1. TiMoS4 [R3m], ε_[1-100] = -0.8%, uniaxial: HSE06+D3(BJ) calculated band gap E_g 0.00 eV
2. Cd2Zn2S3Se [Cmm2]: DFT-LDA lowest q = 0 optical phonon frequency ν_opt (minus sign if imaginary) 52.84 cm⁻¹
3. Cd5Cu [P-3m1], cell parameters taken from Ag5Cu: HSE06 hybrid DFT average DOS within approximately ±0.2 eV of the Fermi level 0.240 states/eV per atom
4. AgSi [Immm]: HSE06 hybrid DFT heat of formation 0.31 eV/atom